Computed values

According to PBE0, Ba17Ca9LaO27 in #156 has a net magnetization of 0.0 μB/atom. At the a calculation of effective masses (r²SCAN on HSE06's structure, without spin-orbit coupling) level, Ca3Al2O6 in #139 (remark: or more) shows a m_h* along the heaviest direction of 50 m₀. At the DFT-r2SCAN level, Sc3GaN2 in #194 shows an elongation of the equilibrium morphology of 1.45, an equilibrium morphology flatness of 1, a fraction of the Wulff shape covered by the predominant {hkl} family of 55 %, a mean surface energy of the equilibrium morphology of 1.62 J m-2, a formation energy E_f of 5 nm NPs of -1.454 eV per atom and an ECS sphericity of 0.92. According to DFT-r2SCAN, BaAg3Ga2 in Cmcm has an incompressibility of 58 GPa. At the DD-RSH-CAM with spin-orbit coupling level, AgIn3P2Se2 in P-4m2 shows a calculated VBM–CBM gap of 1.1 eV. At the DFT-r2SCAN level, Cu8Au(BC4N4)7(CN)4 in #111 shows a net magnetization of 0.0 μB/atom. According to DFT-r2SCAN, CdIn2GeN4 in #31 has a G of 64 GPa and a Young's modulus of 169 GPa. According to DFT-r2SCAN, Ta3MnFe8 in #160 has a density of 10.94 g/cm3, a signed distance to the hull of all other phases (positive above) of -6 meV/atom, an atomization energy per atom of 5.47 eV per atom and a DOS(E_F) of 0.57 per eV per atom.